Calculated properties

h-BN in P63/mmc, C on B's site next to a vacancy of B, at the measured lattice, charge 0, spin 1, about Cs symmetry, nucleus: B with 3 N at 1.39 to 1.47 Å, 3.95 Å from the atom with the most spin / HSE06 (remark: not fully relaxed; in a test radical the isotropic part was over 25% off the all-electron value) / principal ¹¹B hyperfine value (smallest in size) 0.21 MHz / principal ¹¹B hyperfine value (middle in size) -8.43 MHz / principal ¹¹B hyperfine value (largest in size) -11.1 MHz / core-polarization part of the isotropic ¹¹B hyperfine coupling 0.72 MHz